formula  space group  system  functional  remark  result  measured
T′-phase Nd$_2$CuO$_4$  -  on the r2SCAN+U structure  r²SCAN+U with independent particles and r²SCAN+U's gap  at long wavelengths  index of refraction (n) 2.38; n$_{max}$ − n$_{min}$ 0.427  -
YAu$_2$  I4/mmm  -  rev-vdW-DF2  -  lattice constant a 3.719 Å; c 9.007 Å  a = 3.691, c = 8.959 Å (MoSi2 type)